When Ti diffusion in the Al bulk is calculated with RPBE (remark: the same calculation in r2SCAN missed its lab check), the substitutional titanium energy relative to the most stable titanium state there is 0.00 eV and the E(Ti_Al + V_Al pair) − E(most stable Ti state there) is 0.57 eV.
We ran RPBE on Ti diffusion along the (10-13)[1-210] symmetric tilt grain boundary in hcp Ru (remark: the same calculation in r2SCAN missed its lab check) and found that its substitutional titanium energy relative to the most stable titanium state there is 0.00 eV and its E(Ti_Ru + V_Ru pair) − E(most stable Ti state there) is 1.75 eV.